Computed values

Within HSE06 on r2SCAN geometries, a Zn atom (bonded to 4 O; 3.68 Å from the defect) at an O vacancy (charge 0; the missing O was bonded to 1 In, 2 Ga and 1 Zn; nearest metals Zn at 1.7 Å, Ga at 1.8 Å, Ga at 1.9 Å, In at 2.5 Å and Zn at 3.7 Å) in low-density amorphous InGaZnO4 (5.24 g/cm³) (remark: such values missed their lab check; a learned potential made the glass) is found to have a ⁶⁷Zn NQCC (C_Q) of -26.3 MHz.